| Formula | Method | Remark | Standard deviation over samples of the +1/-1 occupancy level, each charge at its most stable site [eV] |
|---|---|---|---|
| interstitial H in amorphous In2O3 (in cells of 150 atoms) | r²SCAN | a learned potential made the glass; not checked against measurements; the RPA puts such levels lower in energy; some of its traps are shallow in r2SCAN, and may ionise in a larger cell | 0.26 |